a mean-field microkinetic model on r2SCAN+rVV10//rev-vdW-DF2 (worse than guessing on published processes) gives thermal ALD of CoSi2 on Si-terminated CoSi2(111) from Co(iPr-amd)2, then SiH4, then H2 (doses: 10 Pa for 2 s then 100 Pa for 10 s then 100 Pa for 10 s, with 5 s purges, iPr-amd: N,N'-diisopropylacetamidinate) (remark: this model missed its lab check; growth from the precursor alone may be false; the precursor already loosens a ligand as it lands; the model has no sink for the precursor's carbon, so any that stays limits growth; the precursor may be bound too weakly, as this method favours another spin; saturation is unsure, as dense layers rebuild the surface; no growth of CoSi2, with solid SiC favoured; that may be false, as this functional puts deposition too far uphill; not yet steady) a net Co growth per cycle (200 °C) of 0.034 atoms/nm² and a net Si growth per cycle (200 °C) of 0.067 atoms/nm².
B2GP-PLYP-D3(BJ)//ωB97X-D3(BJ) gives the gas-phase dissociative electron attachment e⁻ + CF3CH=CHCF3 → CF3CHCHCF2 + F⁻ (parent molecule: (E)-1,1,1,4,4,4-hexafluoro-2-butene) (remark: not checked against measurements) a thermochemical threshold energy at 0 K of 1.40 eV.
ωB97X-D3(BJ) predicts that gaseous BF2(OH)⁺ (doublet, cation of: difluoro(hydroxy)borane) has a Hirshfeld charge on the B atom of 0.56 e, a Hirshfeld charge on each F atom of -0.04 e, a Hirshfeld charge on the hydroxo ligand of 0.51 e, a Hirshfeld spin population on the B atom of 0.02, a Hirshfeld spin population on each F atom of 0.03 and a Hirshfeld spin population on the hydroxo ligand of 0.92.
r2SCAN with HSE06 band edges predicts that the Rh(Mg) defect in B1 MgO (remark: a charge may not be stable; the carriers may be the host's own) has a highest stable charge of 3 e.